According to r²SCAN, ordered Ga₂Se₂Te₀.₅S₀.₅ in Imm2 (1/1 superlattice) has a mean distance from S to its 2 nearest neighbours of 2.237 Å.